{"compound": "h-BN strained by (−0.5%, −0.5%) with C substituting for B at (0,1) and for N at (-1,-1)", "method": "r2SCAN Berry phase and orbital centroids", "Stark dipole moment [D]": 12.0}